Calculated properties

r2SCAN+U gives orthorhombic nickel manganite (Cmc2₁) a maximum magnetic moment on an individual atom of 4.10 μ_B, a saturation magnetization of 0.00 T and an energetic preference for ferromagnetism over the lowest-lying alternative ordering of -29 meV per magnetic atom. As measured, NiMn2O4 (spinel, Fd-3m) has a saturation moment per atom of 0.25 μB.
r2SCAN+U predicts that trigonal LiZnCrF₆ (P312) has a maximum magnetic moment on an individual atom of 2.42 μ_B, a saturation magnetization of 0.35 T and an energetic preference for ferromagnetism over the lowest-lying alternative ordering of 0.0 meV per magnetic atom.
r2SCAN+rVV10 gives Na3Mn2ZnP3 (P3m1) a maximum magnetic moment on an individual atom of 3.90 μ_B, a saturation magnetization of 0.00 T, a magnitude of the spin polarisation P at the Fermi energy of 38 % and an energetic preference for ferromagnetism over the lowest-lying alternative ordering of -374.2 meV per magnetic atom.
r2SCAN meta-GGA predicts that orthorhombic CeNiSi₂ (Cmcm) has a maximum magnetic moment on an individual atom of 0.72 μ_B, a saturation magnetization of 0.00 T, a magnitude of the spin polarisation P at the Fermi energy of 0.0 % and an energetic preference for ferromagnetism over the lowest-lying alternative ordering of -20 meV per magnetic atom.